Computed values

PuKSe₂ (space group R-3m, #166) | HSE | calculated smallest valence-to-conduction band separation at the same k-point: 2.38 eV
La3AuS6 (space group P-1) | HSE | calculated smallest valence-to-conduction band separation at the same k-point: 1.83 eV | calculated electronic band gap Eg with SOC included: 1.73 eV | calculated direct gap Eg,dir with spin-orbit coupling included: 1.86 eV